First-principles data

r2SCAN run on B at the Σ3 (110) twist grain boundary in bcc Mo, one solute atom per 0.84 nm² (remark: this method missed its lab check) finished: ΔE_seg for the lowest-energy segregation site, bulk Mo interstitial reference (negative = attractive) = -1.27 eV
r2SCAN run on oxygen at the coincidence-lattice interface between the (001) faces of Mo and TiN, solute at the most stable interstitial site, one per 0.79 nm², 8:9 coincidence cell, 45° rotation, TiN strained by -0.7% and -0.7% (remark: not checked against measurements; an idealized interface, with no sites tried inside the TiN) finished: segregation energy with respect to the interstitial solute in bulk Mo (negative if bound) = -2.49 eV